DFT results

Task: estimate the GFN1-xTB (tight binding) result for Al substituting for Si in SiGe [R3̄m, no. 166] (biaxial ε∥ = -1% in (0001) ({111} in cubic indices), 25% Al).
Answer: calculated highest occupied to lowest unoccupied eigenvalue gap 0.000 eV